1. CoTiF6 [Fm-3m, #225], -4.5% biaxial strain in the (001) plane: AM05 (remark: not the ground state) net magnetization 0.4 μB per atom
2. MnFe5Se6 [P-3m1, #164]: DFT-r2SCAN net magnetization 0.8 μB per atom
3. L10 NiFe [P4/mmm, #123], +1.5% uniaxial strain along [100], other dimensions held: LDA (VWN) net magnetization 1.6 μB per atom; vs lab value: unstrained Fe0.5Ni0.5 (alloy, Fm-3m): saturation moment per atom 1.56 μB (single crystal, 300 K, disordered, volume magnetization)
4. cubic NiO: TPSS (remark: not the ground state) net magnetization 1.0 μB per atom
5. MnZnO2 [Pmc21], -1% biaxial strain in the (001) plane: DFT-PBE net magnetization 1.2 μB per atom
6. ZrCrN2 [P4/mmm], +2.25% biaxial strain in the (001) plane: DFT (LDA) net magnetization 0.7 μB per atom
7. Zr6Co6Ni17 [Fm-3m, #225]: DFT-PBE net magnetization 0.3 μB per atom
8. Zr4Fe6AlSb [P-3m1], spins alternating (0001) planes: DFT (LDA) net magnetization 0.0 μB per atom
9. Cs2NaGdCl6 [Fm-3m]: PBE+U net magnetization 0.7 μB per atom
10. Cs4CdCo3F12 [C2]: PBE+U net magnetization 0.1 μB per atom
11. RhCo3 [Pmm2], +3% uniaxial strain along [001], other dimensions held: DFT-PBE net magnetization 1.4 μB per atom
12. Fe2Pt3Ni3 [Pmmm, #47]: rev-vdW-DF2 net magnetization 1.2 μB per atom
13. Mn6InSb [P-6m2, #187], spins ferromagnetic: DFT-PBE net magnetization 1.3 μB per atom
14. Cu2Mn2AsSb [P4mm]: DFT-PBE (remark: not the ground state) net magnetization 0.7 μB per atom
15. Mn4HgPb [P-6m2]: revTPSS net magnetization 0.0 μB per atom
16. CuAlCr4S8 [F-43m]: DFT-PBEsol net magnetization 0.9 μB per atom
17. TiIn3O6 [R3, #146], +2.4% uniaxial strain along [11-20]: DFT-PBEsol net magnetization 0.0 μB per atom
18. Pb2FeBiO6 [Fm-3m, #225], at 4 GPa: DFT-PBEsol net magnetization 0.3 μB per atom
19. Ba2CuMoSe6 [I4/m]: AM05 net magnetization 0.1 μB per atom
20. CrTaO4 [I41md], +0.8% biaxial strain in the (110) plane: DFT-PBEsol net magnetization 0.5 μB per atom
21. ordered VW0.5Mo0.5S4 [P3m1, #156]: PBE+D3(BJ) net magnetization 0.1 μB per atom
22. Ba2SrCrO5 [I4/mcm, #140]: DFT-r2SCAN net magnetization 0.0 μB per atom
23. MnBi [P63/mmc, #194], -1.2% biaxial strain in the (0001) plane: DFT (LDA) net magnetization 1.6 μB per atom; vs lab value: unstrained MnBi (low-temperature phase, P63/mmc): saturation moment per atom 1.98 μB
24. MnZn [Pm-3m]: DFT-PBEsol net magnetization 1.4 μB per atom